DFT results

At the PBE0-D3(BJ)//ωB97X-D3(BJ) level, the gas-phase dissociative electron attachment e⁻ + MoHF → MoF⁻ + H (remark: not checked against measurements; a ground state's spin is unsure) shows a thermodynamic threshold energy at 0 K of 1.83 eV.
At the r2SCAN-D4//ωB97X-D3(BJ) level, the gas-phase dissociative electron attachment e⁻ + InCl2I → InClI + Cl⁻ (remark: not checked against measurements) shows a thermodynamic threshold energy at 0 K of 0.00 eV.